Computed values

Task: estimate the r²SCAN result for tetragonal Zn$_4$AuPt$_3$Sr$_2$ [#115].
Answer: states at the Fermi level per eV per atom of its element (Sr 4d) 0.36, states at the Fermi level per eV per atom of its element (Pt 5d) 0.20, states at the Fermi level per eV per atom of its element (Au 5d) 0.073 and states at the Fermi level per eV per atom of its element (Zn 3d) 0.008

Q: What does r2SCAN+rVV10 give for monoclinic TaMnS$_4$ [#12]?
A: The states at the Fermi level per eV per atom of its element (Mn 3d) is 0.33, the states at the Fermi level per eV per atom of its element (Ta 5d) is 0.60 and the states at the Fermi level per eV per atom of its element (S 3p) is 0.18.

Task: estimate the r²SCAN result for monoclinic CrMoLa$_2$C$_3$ [#8].
Answer: states at the Fermi level per eV per atom of its element (La 5d) 0.47, states at the Fermi level per eV per atom of its element (La 4f) 0.092, states at the Fermi level per eV per atom of its element (Mo 4d) 0.94, states at the Fermi level per eV per atom of its element (Cr 3d) 0.93 and states at the Fermi level per eV per atom of its element (C 2p) 0.15

Q: What does r2SCAN+rVV10 give for monoclinic Pu$_2$PaTl$_3$Se$_6$ [#12]?
A: The states at the Fermi level per eV per atom of its element (Tl 6s) is 0.001, the states at the Fermi level per eV per atom of its element (Tl 6p) is 0.036, the states at the Fermi level per eV per atom of its element (Pa 6d) is 0.22, the states at the Fermi level per eV per atom of its element (Pa 5f) is 0.72, the states at the Fermi level per eV per atom of its element (Pu 6d) is 0.12 and the states at the Fermi level per eV per atom of its element (Pu 5f) is 3.40.

Q: What does r²SCAN give for Zn12Al17 [I-43m]?
A: The states at the Fermi level per eV per atom of its element (Zn 3d) is 0.014 and the states at the Fermi level per eV per atom of its element (Al 3p) is 0.25.

Task: estimate the r²SCAN result for cubic Pd$_{12}$W [#204].
Answer: states at the Fermi level per eV per atom of its element (W 5d) 0.29 and states at the Fermi level per eV per atom of its element (Pd 4d) 0.73

Q: What does r²SCAN give for tetragonal GaRh$_2$YGe [#107]?
A: The states at the Fermi level per eV per atom of its element (Y 4d) is 0.63, the states at the Fermi level per eV per atom of its element (Rh 4d) is 0.28, the states at the Fermi level per eV per atom of its element (Ga 4s) is 0.033, the states at the Fermi level per eV per atom of its element (Ga 4p) is 0.18, the states at the Fermi level per eV per atom of its element (Ge 4s) is 0.025 and the states at the Fermi level per eV per atom of its element (Ge 4p) is 0.20.

Task: estimate the r2SCAN+rVV10 result for monoclinic V$_2$NpK$_3$Se$_6$ [#12].
Answer: states at the Fermi level per eV per atom of its element (Np 6d) 0.079, states at the Fermi level per eV per atom of its element (Np 5f) 0.57, states at the Fermi level per eV per atom of its element (V 3d) 2.93 and states at the Fermi level per eV per atom of its element (Se 4p) 0.11

Task: estimate the r²SCAN result for monoclinic Ga$_7$ZnAg$_3$ [#12].
Answer: states at the Fermi level per eV per atom of its element (Ag 4d) 0.062, states at the Fermi level per eV per atom of its element (Zn 3d) 0.016, states at the Fermi level per eV per atom of its element (Ga 4s) 0.089 and states at the Fermi level per eV per atom of its element (Ga 4p) 0.32

Task: estimate the r²SCAN result for cubic Re$_6$Ba$_4$O$_{19}$ [#197].
Answer: states at the Fermi level per eV per atom of its element (Ba 5d) 0.034, states at the Fermi level per eV per atom of its element (Re 5d) 1.02 and states at the Fermi level per eV per atom of its element (O 2p) 0.18

Task: estimate the r²SCAN result for monoclinic SnCo$_2$La$_2$GeC [#8].
Answer: states at the Fermi level per eV per atom of its element (La 5d) 0.51, states at the Fermi level per eV per atom of its element (La 4f) 0.075, states at the Fermi level per eV per atom of its element (Co 3d) 0.81, states at the Fermi level per eV per atom of its element (Sn 5s) 0.014, states at the Fermi level per eV per atom of its element (Sn 5p) 0.37 and states at the Fermi level per eV per atom of its element (Ge 4s) 0.017

Q: What does r²SCAN give for orthorhombic Ru$_6$V$_5$As [#71]?
A: The states at the Fermi level per eV per atom of its element (V 3d) is 0.90, the states at the Fermi level per eV per atom of its element (Ru 4d) is 0.43, the states at the Fermi level per eV per atom of its element (As 4s) is 0.056 and the states at the Fermi level per eV per atom of its element (As 4p) is 0.052.